Simulation summary

Q: What does r2SCAN give for orthorhombic MgZn3 (space group Pmmn, No. 59)?
A: The wavelength (dip in reflectance) is 690 nm and the reflectance (dip in reflectance) is 73 %.

Task: estimate the r²SCAN+rVV10 result for rhombohedral Y7PBr12 (space group R-3, No. 148).
Answer: energy of formation -1.96 eV per atom